| Crystal | Symmetry | System | Theory | Remark | Result |
|---|---|---|---|---|---|
| AlAs | F-43m, No. 216 | Tl substituting for Al at an intrinsic stacking fault (ISF) on (111), net charge 0 e | r²SCAN | - | Q_Bader(Tl), site nearest the fault plane 0.44 e; d_NN(Tl), site closest to fault plane 2.65 angstrom; QTAIM charge of Tl at a site remote from the fault 0.43 e; shortest bond length of Tl in the bulk-like region away from the fault 2.649 angstrom; relaxation volume at a bulk-like site far from the fault plane 12.4 Å3 |
| gas-phase dissociative electron attachment e⁻ + B(tBu)Cl2 → B(tBu)Cl⁻ + Cl | - | - | CCSD(T)//ωB97X-D3(BJ) | not checked against measurements | thermodynamic threshold (T = 0 K) 4.38 eV |
| ZnO(0001) (wurtzite, hydroxylated, 5.6 bridging OH/nm²) | - | Cl atom (bonded to Mo, and to Zn of the surface; Cl-Mo 2.69 Å, Cl-surface Zn 2.34 Å) of intact adsorbed MoO2Cl2, adsorbed at a surface density of 0.92 × 10¹⁴ per cm² | PBEsol ΔSCF on r2SCAN+rVV10 geometries | its lab check passed, but had no case like this; the slab has an unscreened polarization field; partly dissociated, with a bond stretched by over 18%; the slab's own field lowers the top's lines by roughly 0.2 eV against the substrate's; a bond of the surface opens | Cl 2p3/2 core-level binding energy (CLBE, from the surface's pre-adsorption vacuum level, aligned to one measured peak) 201.96 eV |
| β-Si3N4(10-10) surface with 4.5 NH2 and 4.5 NH groups per nm² | - | surface N atom (bonded to 2 H and Si; accepting an H bond from N, donating an H bond to N; level with the surface's top heavy atom; one of 6 alike) | r2SCAN+rVV10 | - | length of the shortest nitrogen–hydrogen bond 1.01 angstrom; distance from N to its farthest bonded H neighbor 1.02 angstrom; bond distance R(N–Si) 1.73 angstrom; H···acceptor distance of the hydrogen bond accepted from N 2.14 angstrom; donated H-bond length (H···N) 2.14 angstrom |
| Si2N2O (amorphous) | - | reaction Si-N + HBr → Si-Br + H-N of one molecule with one Si-N bond, at one 1.87 Å Si–N bond selected for a low-energy product, attacked Si coordinated by 1 O and 3 N, leaving N by 3 Si at 89° and 153° to that bond | r2SCAN+rVV10 | a learned potential made the glass | calculated Γ-point band gap of the cell before the molecule is introduced 3.21 eV; calculated reactant-state energy gap of the cell at the Gamma point (molecule alongside) 3.20 eV; calculated E_LUMO − E_HOMO at Γ for the TS cell 3.29 eV; calculated Γ-point electronic gap of the cell in the reaction's final state 3.38 eV |
| the gas-phase dissociation InMe(CF3)⁻ → InMe + CF3⁻ | - | - | ωB97M-V//ωB97X-D3(BJ) | not checked against measurements | fragmentation energy at 0 K 1.51 eV |
| the gas-phase dissociative ionization e⁻ + Ru(OMe) → Ru⁺ + OCH3 + 2 e⁻ | - | - | CCSD(T)//ωB97X-D3(BJ) | not checked against measurements; an atom's spin-orbit lowering may be too small | thermodynamic threshold (T = 0 K) 10.01 eV |
| m-Hf0.5Zr0.5O2 (space group P21/c) with substitutional Al at 12.5% and Ge at 6.25% of cation sites plus charge-compensating vacancies at 3.12% of O sites | - | cell and ions relaxed to zero stress, single Hf13Zr13Al4Ge2O62 SQS cell | PBEsol | - | average clamped static dielectric constant 20.7; lowest principal static κ at fixed strain 17.9; middle principal static relative permittivity at fixed strain 20.1; largest principal static dielectric constant at fixed strain 24.0 |
| Na + Re system (two neutral atoms in free space) | - | for the lowest state found, signed by the polarity of the rhenium end | scalar-relativistic r2SCAN | - | net electric dipole at a pair distance of 0.25 Å 1.51 D; net electric dipole at a pair distance of 0.3 Å -0.02 D; net electric dipole at a pair distance of 0.35 Å -0.54 D; net electric dipole at a pair distance of 0.4 Å -1.12 D; net electric dipole at a pair distance of 0.45 Å -2.26 D; net electric dipole at a pair distance of 0.5 Å -3.85 D |
| W2N | I41/amd | - | PBEsol | the lattice has imaginary phonons at 295 K in one or more functionals | unit-cell edge length a 4.2499 angstrom; c 7.9092 angstrom |
| InGaZnO4 | P2/m, No. 10 | N-for-O substitution, ordered cation arrangement, most stable geometry at each charge q | r²SCAN | not checked against measurements | relaxation volume ΔV_rel of the 0 charge state 1.9 Å3 |
| gaseous PCl4⁻ | - | singlet, anion of: phosphorus tetrachloride | ωB97X-D3(BJ) | - | shortest centre–ligand P–Cl bond distance 2.071 angstrom; largest P–Cl separation between centre and ligand 2.356 angstrom; smallest chlorine–phosphorus–chlorine angle 91 °; largest angle subtended at P by two Cl atoms 178 ° |
| polar orthorhombic (Pca21) ZrO2 with Ca on 3.12% of the cation sites and Ta on 6.25% of the cation sites | - | stress-free, one quasi-random Zr29Ta2CaO64 cell, uniform polarization reversal through the tetragonal structure | HSE06 on r2SCAN+rVV10 geometries | not checked against measurements | polarisation switching barrier 39.3 meV per formula unit |
| interstitial O in a stack of amorphous Al2O3 between W(110) electrodes | - | 2.2 Å from the electrode's outer plane at interface 1, 8.8×10¹³ per cm² | PBEsol | one site in one model | number of electrons donated to the metal gate by the defect, Bader partitioning -1.04; Bader charge on O -1.57 e |
| Pd4S | P-42_1c, No. 114 | r2SCAN lattice parameters and atomic positions | LAK | - | ρ₀λ product along a (constant mean free path approximation) 17.3 ×10⁻¹⁶ Ω m²; product of bulk resistivity and electron mean free path for current along c, with constant mean free path 34.7 ×10⁻¹⁶ Ω m²; ρλ (constant λ, from direction-averaged σ) 20.8 ×10⁻¹⁶ Ω m² |
| alpha-GeTe | R3m, No. 160 | Zr-for-Ge substitution | r2SCAN+rVV10 with HSE06 band edges | not converged with the cell's size; spin-orbit coupling matters here, and is left out; less sure for a partly filled d or f shell; may be too deep; a charge may not be stable; only probably shallow; this method missed its lab check | trap level E_t − E_v (+1/0) 0.64 eV; trap depth E_c − E_t (+1/0) 0.08 eV |
| zinc blende Al0.67Sc0.33N with compensating cation and N vacancies on 4.17% and 4.17% of their respective sites | - | cell and ions relaxed to zero stress, single Al30Sc16N46 SQS cell | r2SCAN+rVV10 | - | cell parameter a 4.528 angstrom |
| polar orthorhombic (Pca21) HfO2 with Gd on 6.25% of the cation sites and compensating vacancies on 1.56% of the O sites | - | zero stress, single Hf30Gd2O63 SQS cell, homogeneous polarization switching with polar and spacer layers interchanged | HSE06 on r2SCAN+rVV10 geometries | another path to the same state is lower; 4f levels left out | calculated E_gap (at the transition state) 5.09 eV |
| gas-phase reaction AlH2(nPr) → AlH3 + propene | - | - | CCSD(T)//PBE0-D3(BJ) | not checked against measurements | reaction enthalpy at 298 K 106.0 kJ mol⁻¹ |
| reaction Mo((CH3)3CN)2(N(CH3)2)2(g) + 6 H2O2(g) → Mo(s) + 12 CO(g) + 21 H2(g) + 2 N2(g) | - | - | optB88-vdW//rev-vdW-DF2 | this method missed its lab check, putting depositions too far uphill | ΔE_el for the reaction 4.18 eV; free energy of reaction, ΔG_r, at 200 °C and a partial pressure of 1 bar for each gas -18.59 eV; free energy of reaction, ΔG_r, at 300 °C and a partial pressure of 1 bar for each gas -22.31 eV; free energy of reaction, ΔG_r, at 400 °C and a partial pressure of 1 bar for each gas -26.05 eV |
| SiH2 on Ru(0001) with one hcp-hollow O per four surface Ru atoms in a (2×2) arrangement | - | molecular adsorbate, areal density 0.99 nm⁻² | vdW-DF2 | a bond of the surface opens | minimum Si-O distance between adsorbate Si and surface O 1.64 angstrom |
| Ta(HCl)(NH) adsorbate on an ε-TaN(10-11) slab with N termination | - | - | r2SCAN+rVV10//rev-vdW-DF2 | the same calculation in rev-vdW-DF2 missed its lab check; some starts fell apart, so it may be short-lived | formation energy ΔE_f with respect to solid tantalum and gaseous HCl, NH3 and H2 -0.91 eV |
| ordered Sc0.125Al0.875N | Cm, No. 8 | P-for-Al substitution, alloy with ordered site occupancy, 2a crystallographic site with 4 adjacent nitrogen atoms, 1.91 Å away on average | r²SCAN | - | unpaired-spin count for q = +2 0.0; unpaired-spin count for q = 0 0.0; unpaired-spin count for q = -1 1; unpaired-spin count for q = -2 0.0; unpaired-spin count for q = -4 0.0; P site-projected magnetic moment inside the PAW augmentation sphere, defect charge -1 0.29 μ_B |
| wurtzite-type GaN with beryllium substituted on 8.33% and titanium on 8.33% of the cation sites | - | cell and ions relaxed to zero stress, single Ga40Be4Ti4N48 SQS cell | PBEsol | not checked against measurements | c-axis longitudinal acoustic velocity with piezoelectric stiffening 7.87 km s⁻¹ |